DFT results

Within r2SCAN+rVV10, monoclinic Ag3Ga2P3 in P2, No. 3 is found to have a mass density of 6.05 g/cm^3, a signed distance to the hull of all other phases (positive above) of 70 meV atom⁻¹, an atomisation energy per atom of 3.47 eV atom⁻¹ and an electronic DOS g(EF) of 0.14 per eV per atom. Within r2SCAN+rVV10, triclinic TcCCl7 in P-1, No. 2 is found to have a mass density of 2.81 g/cm^3, a signed distance to the hull of all other phases (positive above) of 59 meV atom⁻¹, an atomisation energy per atom of 3.27 eV atom⁻¹ and an electronic DOS g(EF) of 0.29 per eV per atom. L12 FeNi3 in Pm-3m was studied in r²SCAN, where its mass density equals 8.89 g/cm^3, its signed distance to the hull of all other phases (positive above) equals -29 meV atom⁻¹, its atomisation energy per atom equals 4.77 eV atom⁻¹ and its electronic DOS g(EF) equals 0.60 per eV per atom. NaLaScTaO6 in Pc was studied in r²SCAN, where its mass density equals 6.35 g/cm^3, its signed distance to the hull of all other phases (positive above) equals -3 meV atom⁻¹ and its atomisation energy per atom equals 6.77 eV atom⁻¹. tetragonal MnZnAl2 in I4/mmm, No. 139 was studied in r²SCAN, where its mass density equals 5.12 g/cm^3, its atomisation energy per atom equals 3.19 eV atom⁻¹ and its electronic DOS g(EF) equals 0.237 per eV per atom. orthorhombic YGa3O6 in Pna2_1, No. 33 was studied in r²SCAN, where its mass density equals 5.83 g/cm^3 and its atomisation energy per atom equals 5.50 eV atom⁻¹. Nb3C in P6322 was studied in r²SCAN, where its mass density equals 7.81 g/cm^3, its atomisation energy per atom equals 7.05 eV atom⁻¹ and its electronic DOS g(EF) equals 0.595 per eV per atom. cubic SrMo8O24 in Pm-3, No. 200 was studied in r²SCAN, where its mass density equals 4.71 g/cm^3, its signed distance to the hull of all other phases (positive above) equals 80 meV atom⁻¹, its atomisation energy per atom equals 5.63 eV atom⁻¹ and its electronic DOS g(EF) equals 0.14 per eV per atom.